DFT results

Task: estimate the LAK on r2SCAN geometries result for c-Ge (Fd-3m) at a substitutional Ga doping level of 3.4×10²⁰ cm⁻³ (atomic fraction 0.781%) (periodic neutral impurities, r2SCAN lattice of the undoped host, spin-orbit coupling neglected, conduction band minimum taken at the L point) (remark: not checked against measurements).
Answer: Fermi level below the valence band edge 0.206 eV and Fermi level below the conduction band edge 0.933 eV

Task: estimate the PBEsol ΔSCF on r2SCAN+rVV10 geometries result for a surface F atom (bonded to Al, and to In of the adsorbate; 0.7 Å below the adsorbate-free surface's top heavy atom) beside intact adsorbed InMe3 on a-Al2O3 with F coverage of 7.2 nm⁻² (surface coverage 0.90 nm⁻²) (remark: its lab check passed, but had no case like this; one small patch, and a learned potential made the glass; the surface is metastable, as it has a lower form; at best metastable, as a reacted form is lower; a bond of the surface opens).
Answer: core-level F 1s binding energy (from the vacuum level of the adsorbate-free surface, calibrated to one measured line) 691.86 eV

Task: estimate the r²SCAN result for an O atom (bonded to 4 In; 3.79 Å from the defect) at interstitial H (charge +1; as a hydroxyl; nearest metals Ga at 2.5 Å, Ga at 2.7 Å, In at 2.7 Å, In at 2.7 Å and Ga at 2.8 Å) in amorphous InGaO_x (In/Ga = 1/1) (remark: such values missed their lab check; a learned potential made the glass; the sign means little, as η is near 1).
Answer: quadrupole coupling C_Q of ¹⁷O 2.60 MHz and field-gradient asymmetry η 0.92

Q: What does rev-vdW-DF2//r2SCAN+rVV10 give for the reaction [CH3S]* + HfCp(NMe2)3 → NMe2* + [CH3S]Hf(C5H5)(NMe2)2 (HfCp(NMe2)3 = (cyclopentadienyl)tris(dimethylamido)hafnium) at a full inhibitor layer of methanethiol (bound by MeSH → CH3S* + ½ H2; 6.3 per nm²) on bare Ru(0001) surface (in-plane cell area 1.57 nm²) (remark: not checked against measurements; from a constrained structure, not a true saddle)?
A: The transition-state energy (relative to the separated reactants) is 2.82 eV and the activation barrier (from the adsorbed state) is 3.37 eV.

Task: estimate the HSE06 result for Mn on a lattice site in diamond cubic silicon (minimum-energy configuration at every charge state).
Answer: isotropic principal value of the elastic dipole (positive if it expands the crystal) (charge -2, Fermi level at the valence band top) 4.3 eV

Task: estimate the r2SCAN+rVV10//rev-vdW-DF2 result for BH3 adsorbed on Rh(111) precovered with 7.0 Cl per nm² (1.01 nm² cell) (remark: the same calculation in rev-vdW-DF2 missed its lab check on clean surfaces; the slab's lower magnetic state isn't used).
Answer: adsorption energy (negative if bound) -1.63 eV and change in adsorption energy from the clean surface (positive if weaker) 1.42 eV

Task: estimate the LDA on r2SCAN+rVV10 geometries result for a freestanding anatase (I41/amd) TiO2 (100) slab with 8 cation layers (2×1 periodicity, 4 × (oxygen exchanged for NH) on each of the two faces per 72 Å² cell) (remark: not checked against measurements; these methods wrongly put other TiO2 phases below rutile).
Answer: energy relative to the bulk rutile (P42/mnm) phase and free NH3 and H2O at 0 K 431.7 meV per cation and energy of the crystal that it was cut from relative to the bulk rutile (P42/mnm) phase -35.8 meV per cation

Task: estimate the r²SCAN result for amorphous indium zinc oxide (In:Zn = 5:1 in atomic ratio) with interstitial oxygen (at a site where it rests at charge 0 as a peroxide ion, with O bonded to Zn at 1.98 Å, Zn at 2.05 Å, In at 2.22 Å, and O bonded to Zn at 2.01 Å, In at 2.42 Å, In at 2.44 Å) (remark: a learned potential made the glass; not checked against measurements, and a related check on crystals missed; a single hole may be bound too weakly; one site in one model; includes a lasting rearrangement of the glass).
Answer: transition level below conduction band (-1/-2) 0.74 eV and transition level above valence band (-1/-2) 0.13 eV